| Compound | Space group | Theory | Remark | Result | experimental value |
|---|---|---|---|---|---|
| RbGe2Br5 | Cmcm | r2SCAN+rVV10 | - | average Bader volume per Rb atom 27.9 Å^3; average Bader volume per Ge atom 18.4 Å^3; average Bader volume per Br atom 36.7 Å^3 | - |
| C14H14O4 | P-1 | r2SCAN+rVV10 shifted to the HSE06 gap | - | zero-frequency electronic refractive index 1.80; clamped-ion dielectric permittivity ε(∞) 3.23; refractive index n (λ = 589 nm) 1.86; birefringence Δn at long wavelengths 0.373; Δn at 589 nm 0.468; Abbe number V_d 14 | - |
| Nb2CAs MAX phase | - | r²SCAN | metallic, and in good metals electrons carry most of the heat | electronic thermal conductivity from the Wiedemann–Franz law at 300 K 41 W/m-K; Pugh's ratio B/G 1.66; longitudinal sound velocity 7.03 km/s; v_t 4.06 km/s; average sound speed v_avg 4.51 km/s; Debye characteristic temperature 552 K; lower limit of lattice thermal conductivity 1.4 W/m-K | Debye temperature = 520 K (211 MAX phase, calorimetric) |
| KNaUBr6 | P-31c | r2SCAN+U shifted to the HSE06 gap | - | zero-frequency electronic refractive index 1.71; clamped-ion dielectric permittivity ε(∞) 2.93; refractive index n (λ = 589 nm) 1.75; birefringence Δn at long wavelengths 0.007; Δn at 589 nm 0.009; Abbe number V_d 26 | - |
| Sr4As | Pm-3m | r2SCAN+rVV10 | - | net spin moment 0.23 μB per atom | - |
| TaNi2Ir | Amm2 | r²SCAN | - | C_abs/V of a small sphere in water (400–700 nm) 8.3 μm²/μm³; C_abs/V of a small sphere in water (700–1350 nm) 2.8 μm²/μm³ | - |
| Ca2Cu4ZnGa3 | P-4m2 | r²SCAN | - | intraband plasma frequency 5.88 eV; root-mean-square Fermi velocity 7.19 ×10⁵ m/s; λ × ρ_0 10.8 ×10⁻¹⁶ Ω m²; minimum plasma frequency 5.37 eV; maximum plasma frequency 6.13 eV; resistivity scaling figure of merit ρλ for the best axis 9.69 ×10⁻¹⁶ Ω m² | - |
| Ca4PtAgAu2 | R-3m | r²SCAN | - | unscreened Drude plasma energy 5.64 eV; minimum unscreened ħω_p over polarizations 5.58 eV; ħω of the lowest plasmon 10.71 eV; LSPR quality factor −ε′/ε″ (λ = 633 nm) 0.31; α_s (opaque sample) 35 %; visible light transmittance of a 10 nm film 40 % | - |
| YSc3Rh4 | R-3m | r²SCAN | - | EFG V_zz (Y) 0.41 ×10²¹ V/m²; yttrium electric field gradient (EFG) asymmetry parameter 0.00 | - |
| Ag8Zn2Ga | C2/m | r²SCAN | - | Ag–Zn nearest-neighbor distance 2.73 Å; Ag–Ga nearest-neighbor distance 2.77 Å | - |
| Ga3Sn | I4/mmm | r²SCAN | - | interband imaginary permittivity ε″ at 0.5 eV 74; interband imaginary permittivity ε″ at 0.75 eV 34; interband imaginary permittivity ε″ at 1 eV 39; interband imaginary permittivity ε″ at 1.25 eV 49; interband imaginary permittivity ε″ at 1.5 eV 48; interband imaginary permittivity ε″ at 2 eV 29 | - |
| Zr3Pt3ZnIn2 | Amm2 | r²SCAN | - | intraband plasma frequency 3.05 eV; root-mean-square Fermi velocity 4.69 ×10⁵ m/s; λ × ρ_0 27.5 ×10⁻¹⁶ Ω m²; minimum plasma frequency 1.04 eV; maximum plasma frequency 5.00 eV; resistivity scaling figure of merit ρλ for the best axis 11.2 ×10⁻¹⁶ Ω m² | - |